otherwise H-passivated Si(001)-(2×1) surface, band of the rock of SiH2 bonded to Ge and Si (mixed with the rock of SiH3 bonded to Si; motion of the slab's own bonds; one mode per cell) at the reacting site after the step Si2H6(g) → Si2H5* + H* (at the two atoms of one dimer (bare Si and bare Ge)), computational cell 2.4 nm² in area by r2SCAN+rVV10 (remark: the product may have lower forms; less sure, as it couples to atoms that were held) => ν̃_harm 337 cm⁻¹, harmonic vibrational frequency upon H-to-D isotopic substitution 245 cm⁻¹
(101) surface of α-cristobalite SiO<sub>2</sub> with 4.9 Q³ silanols/nm², band of the symmetric In-C stretch of CH3 bonded to In (one mode per cell) at the reacting site after the step O-H* + InMe3 → O-InMe2* + CH4, computational cell 1.6 nm² in area by PBEsol (remark: such values missed their lab check in r2SCAN+rVV10; the product may have lower forms) => ν̃_harm 483 cm⁻¹